Simulation summary

As1 Ba2 Ge1 Pt6 (space group R-3m) by r2SCAN → density of states N(E) averaged over approximately EF ± 0.2 eV 0.399 states/eV per atom
intermetallic MgPd₂Cu (space group Fm-3m), (110) facet, 10.7 Å film by r2SCAN → surface energy 1.42 J m-2
Na4 Ni1 O6 Te1 (space group P-1), neutral vacant Ni site (VNi), 48-atom cell by r2SCAN → average nearest-neighbor outward relaxation at the defect site 0.168 angstrom, maximum host-atom displacement Δr_max 0.291 angstrom
Cu3Ge (space group Pm-3m), (311) surface, 5.5 Å film by PBEsol → density of states N(E) averaged over approximately EF ± 0.2 eV 0.337 states/eV per atom
intermetallic Ru₄RhAl₅ (space group P4/mmm), (101) facet, 8.7 Å film by HSE06 → density of states N(E) averaged over approximately EF ± 0.2 eV 0.284 states/eV per atom
V2OF4 (space group C2/c) by PBEsol → E_form -2.67 eV per atom
intermetallic Mg₃TaIr₄ (space group P4/mmm) by LDA → density of states N(E) averaged over approximately EF ± 0.4 eV 0.257 states/eV per atom
Ba₄RhO (barium rhodium oxide) (space group P2/m), neutral interstitial Rh (Rhᵢ), 24-atom cell, from the pure elements by r2SCAN → formation enthalpy 0.10 eV
W2Mo3S6Se4 (space group Cm), sheet, 1 layer by HISS+SOC → calculated band gap 1.88 eV
F1 Fe1 Na1 O4 S1 (space group P-1), H substituting for O (HO) (site 4 of 4), 1 in 16 by r2SCAN → substitutional energy 4.14 eV
intermetallic La₁₀Ag₈ZnCu (space group I4/mmm) by r2SCAN → calculated band gap 0.00 eV
SrIrSi (strontium iridium silicide) (space group P4/nmm) by r2SCAN → lattice parameter a 4.093 angstrom, unit-cell edge length c 8.853 angstrom, density 6.896 g/cm^3, avg. NN distance rNN 2.673 angstrom, minimum nearest-neighbour distance 2.388 angstrom
intermetallic Au₅Sn (space group R32), (10-10) facet, 5.9 Å film by r2SCAN → density of states N(E) averaged over approximately EF ± 0.2 eV 0.313 states/eV per atom
Ta₄Co₃IrGe₄ (tantalum cobalt iridium germanide) (space group R3m) by HSE06 → calculated band gap 0.00 eV
Ba1 Br2 O6 (space group C2/c), neutral vacant O site (VO) (site 1 of 3), 36-atom cell by PBEsol → calculated largest gap near EF 2.504 eV, calculated highest occupied to lowest unoccupied eigenvalue gap 2.504 eV
Zr₂Ge (zirconium germanide) (space group P31m), neutral vacant Ge site (VGe) (site 2 of 2), 27-atom cell, Ge-rich by PBEsol → formation enthalpy 3.97 eV